At the learned potential, on a structure that it relaxed and DFT didn't level, the (001) surface of NaYIrO4 (Amm2) (slab: large) shows an adsorption energy of O by a learned potential, on a structure that it relaxed and DFT didn't of 2.904 eV, an adsorption energy of OOH by a learned potential, on a structure that it relaxed and DFT didn't of 3.82 eV and an adsorption energy of O less that of OOH by a learned potential, on a structure that it relaxed and DFT didn't of -0.92 eV.
At the learned potential, on a structure that it relaxed and DFT didn't level, the (10-10) facet of hexagonal V3SiC2 (No. 194) (slab: large) shows an adsorption energy of O by a learned potential, on a structure that it relaxed and DFT didn't of -1.176 eV.
At the learned potential, on a structure that it relaxed and DFT didn't level, the (001) facet of orthorhombic Mn2RhPb3 (No. 65) (slab: large) shows an adsorption energy of O by a learned potential, on a structure that it relaxed and DFT didn't of -0.20 eV.
According to learned potential, on a structure that it relaxed and DFT didn't, the (0001) facet of hexagonal MnPtAl (No. 194) (slab: large) has an adsorption energy of O by a learned potential, on a structure that it relaxed and DFT didn't of -0.702 eV.